Computed values

According to r2SCAN+rVV10//rev-vdW-DF2, the reaction SiH2I2* → SiHI2* + H* on Co/Si-terminated CoSi2(110) (remark: not checked against measurements) has a reaction energy relative to isolated adsorbed species, without coadsorbate interactions of -1.12 eV.
At the RPBE//r2SCAN+rVV10 level, the siloxane-bridged (0001) surface of α-quartz SiO2, initially bare, after substitution of 2 Cl for each of 1.4 O atoms per nm² (1.44 nm² cell) (remark: a rebuilt layer, which a real surface needn't reach) shows a shift of the vacuum level from the unmodified surface, relative to the potential deep in the slab of 0.07 eV.
According to transition-state theory on optB88-vdW//r2SCAN+rVV10, HfCl4 adsorbed on a full inhibitor layer of hexafluoroacetylacetone (enol) (bound by Hhfac → C5HO2F6* + ½ H2; 2.5 per nm²), less one molecule per cell, on clean Ru(0001) (1.57 nm² cell, gas at 10 Pa) (remark: not checked against measurements; with estimated vibrations) has a log10 θeq of the intact molecule at 250 °C, neglecting reactions of 0.0.
At the LAK on r2SCAN geometries level, a Zn atom (bonded to 4 O; 3.98 Å from the defect) at an O vacancy holding one H (charge -1; as H on metal; the missing O was bonded to 4 Zn; nearest metals Zn at 1.8 Å, Zn at 1.9 Å, Zn at 2.2 Å, Zn at 2.8 Å and Zn at 3.4 Å) in amorphous InZnO_x (In/Zn = 1/5) (remark: such values missed their lab check; a learned potential made the glass; it may ionize in a larger cell; metals trap two of the electrons, and in HSE06 such forms are almost never as stable as charge +1) shows a ⁶⁷Zn C_Q of -26.6 MHz.
At the r2SCAN meta-GGA level, an In atom (with a share of the trapped electrons; neighbours O at 2.07, 2.15, 2.19 and 2.30 Å; nearest metal In at 2.96 Å; 1.95 Å from the defect) at an O vacancy (charge 0; the missing O was bonded to 3 In; nearest metals In at 1.9 Å, In at 2.0 Å, In at 3.0 Å, Zn at 3.3 Å and In at 3.6 Å) in low-density a-InGaZnO4 (ρ = 4.75 g/cm³) (remark: such values missed their lab check, which had only other elements; a learned potential made the glass) shows a ¹¹⁵In NQCC (C_Q) of 207 MHz and a quadrupole asymmetry parameter η of 0.08.
According to r2SCAN+rVV10//rev-vdW-DF2, Mo(CO)6 adsorbed on Si-terminated Mo3Si(110) (remark: the same calculation in rev-vdW-DF2 missed its lab check) has a binding energy to the surface (negative if bound) of -0.51 eV and a ΔEf [Mo(s), CH4(g), H2O(g), H2(g) reference] of 12.65 eV.
According to transition-state theory on optB88-vdW//r2SCAN+rVV10, the reaction C3H7Cl2Si* + H2 → C3H8Cl2Si + H* at a full inhibitor layer of trichloro(propyl)silane (bound by Si(nPr)Cl3 + H* → SiC3H7Cl2* + HCl; 2.7 per nm²) on a-Al2O3 (7.2 OH/nm²) (1.11 nm² cell, gas at 10 Pa) (remark: r2SCAN+rVV10 missed its lab check on layers' densities and losses; one patch of a glass that a learned potential made; other bonds change too; the slab has a lower form) has a kB T² d ln k_des/dT for the gaseous product at 250 °C of 1.01 eV and a log10 k_des (k_des in s⁻¹) for the gaseous product at 250 °C of 8.6.
At the ωB97X-D3(BJ) level, the reactant complex of the gas-phase reaction Al(CH3)3 + cyclo[OSiH2OSiH2OSiH2OSiH2] → Al(OSiH2OSiH2OSiH2OSiH2CH3)(CH3)2 (singlet; second reactant: a molecular model of a siloxane ring of four Si; surface modeled: silica) shows a silicon–carbon distance for the bond that the reaction forms of 3.29 Å and a MBO of the Si–C bond that forms in the reaction of 0.04.
At the r2SCAN+rVV10 on rescaled PBEsol geometries level, the [010]-oriented step edge on the (100) face of TiN [Fm-3m, no. 225] (unreconstructed, one layer high) (remark: not checked against measurements; fitted to a few narrow terraces) shows a step interaction parameter A (E_int/L = A/w² for step length L and terrace width w) of 894 meV Å.
According to HSE06 on r2SCAN+rVV10 geometries, polar orthorhombic Hf0.5Zr0.5O2 (space group 29) with cation-site Sc at 6.25% and compensating O vacancies on 1.56% of the O sublattice ((111) film at -3% biaxial strain, one quasi-random Hf15Zr15Sc2O63 cell, uniform polarization reversal with oxygen crossing the cation planes, through Pbcm) (remark: not checked against measurements) has a polarization reversal barrier of 155.7 meV per formula unit.
According to DFT-LDA, polar orthorhombic (Pca21) HfO2 with Y on 3.12% of the cation sites and F on 1.56% of the anion sites (stress-free, one quasi-random Hf31YO63F cell, uniform polarization reversal with oxygen crossing the cation planes, through Pbcm) (remark: the same calculation in r2SCAN+rVV10 missed its lab check; real films switch at far lower fields) has an intrinsic coercive field from max. dE/dP along the path, forward switching of 18.1 MV/cm and an intrinsic Ec from the steepest slope of the path (backward) of 18.1 MV/cm.
At the ωB97M-V//ωB97X-D3(BJ) level, gaseous CaBr (name: calcium monobromide) (remark: not checked against measurements) shows a vertical IE of 5.94 eV, an adiabatic ionization potential of 5.90 eV, an EA (vertical) of 1.22 eV, an electron affinity E(optimized neutral) − E(optimized anion) of 1.30 eV and an anion vertical detachment energy of 1.30 eV.
At the r2SCAN-D4//ωB97X-D3(BJ) level, the gas-phase dissociative electron attachment e⁻ + SnCl4(SMe2) → SnCl3(SMe2)⁻ (as loosely held pieces) + Cl (remark: not checked against measurements) shows a thermochemical threshold at 0 K of -0.29 eV.
At the optB88-vdW//rev-vdW-DF2 level, Mo(110) with adsorbed SiF2 (remark: the same calculation in rev-vdW-DF2 missed its lab check) shows a binding energy to the surface (negative if bound) of -2.36 eV and a formation energy w.r.t. HF(g) + SiH4(g) + H2(g) of -3.55 eV.
According to r2SCAN + a Boltzmann size-effect model, NiAs-type RhTe ((0001) top surface, current in that plane and perpendicular to [11-20], single crystal with fully diffuse surfaces) (remark: not checked against measurements; its bulk resistivity comes from a calculation that missed its lab check) has a thin-film resistivity at 295 K and 5 nm thickness of 47.4 μΩ-cm, a thin-film resistivity at 295 K and 10 nm thickness of 37.0 μΩ-cm and a thin-film resistivity at 295 K and 20 nm thickness of 32.1 μΩ-cm.
According to r2SCAN with HSE06 band edges, a substitutional Se impurity at the O site in bixbyite In2O3 [Ia-3, no. 206] (in the growth that favours it most, with chemical potentials relative to the elements of 0 eV for Se and -1.94 eV for O) (remark: not checked against measurements) has a defect formation energy at the valence band maximum (q = +2) of -0.85 eV, a defect formation energy at the valence band maximum (q = +1) of 0.96 eV, a defect formation energy at the valence band maximum (q = 0) of 2.46 eV and a defect formation energy E^f for a mid-gap Fermi level of 1.76 eV.